Computed values

compound & symmetry & system & method & remark & result \\
\hline
Cl2 H1 Tl1 & P21/m & - & r2SCAN+rVV10 & - & unit-cell edge length a 4.740 angstrom; b-axis length 4.497 angstrom; length of lattice vector c 9.376 angstrom \\
monoclinic LaTaO4 & P21/c & point defect Sr_La, 1 in 4 & HSE06 & - & computed largest Eg near the Fermi energy 3.137 eV; computed energy gap between occupied and unoccupied states 1.833 eV; M_tot per cell 1 Bohr magnetons; maximum local spin moment 0.497 Bohr magnetons \\
O3 Sn1 Zn1 & R32 & neutral point defect Sn_i, 40-atom cell, from the pure elements & HSE06 & doubtful: it includes the strain energy of another functional's geometry & formation energy 6.5 eV \\
Ba1 F8 Sn2 V1 & P-1 & (010) face, 11.0 Å film & PBEsol & - & surface energy γ 0.1 J/m2 \\
Ga6AlInAs6Sb2 & Pm & - & r2SCAN & - & enthalpy of formation -0.4 eV/atom \\
ZrPd2Si2 & Cmc21 & (010) surface, 22.4 Å film & r2SCAN & - & electron work function 4.4 eV \\
Cu1 O2 & R-3m & - & MACE-MPA-0 (machine-learned potential) & doubtful: it includes the strain energy of another functional's geometry & enthalpy of formation -0.2 eV/atom \\
AgCrTe2 & R-3m & (10-10) surface, 3.4 Å film & WC & doubtful: it includes the strain energy of another functional's geometry & surface energy γ 0.6 J/m2 \\